compound & space group & system & functional & remark & result & expt. \\
\hline
Cd2ScGe & P4/mmm & - & HSE06 & - & bulk elastic modulus 71 GPa & - \\
L12 Ni$_3$Ge & - & - & HSE06 & - & mean atomic volume 11.0 Å^3/atom & - \\
ordered Mg$_{0.75}$Zn$_{0.25}$O & Cmmm, no. 65 & +1% biaxial strain in the (001) plane & B3LYP & - & computed energy band gap 5.58 eV & - \\
ordered Ta$_{0.5}$Nb$_{0.5}$N & Amm2, no. 38 & - & r2SCAN+rVV10 & - & heat of formation -1.32 eV per atom & - \\
TiAg$_2$ & Cmcm, no. 63 & - & r²SCAN & not the ground state & mean atomic volume 16.8 Å^3/atom & - \\
Mg2LuAs2 & P-3m1 & - & HSE06 & doubtful: it includes the strain energy of another functional's geometry & heat of formation -0.92 eV per atom & - \\
Y$_3$LuGa$_3$B & Cm, no. 8 & - & LAK & doubtful: it includes the strain energy of another functional's geometry & ΔE$_{mix}$ vs. Cm Y$_3$LuB$_4$ and Cm Y$_3$LuGa$_4$ 140.6 meV per atom & - \\
BaSnS$_2$ & Pm, no. 6 & - & MN15-L & - & computed lowest direct band-gap energy E$_{dir}$ 1.014 eV & BaSnS2 (monoclinic, P21/c): band gap = 2.4 eV \\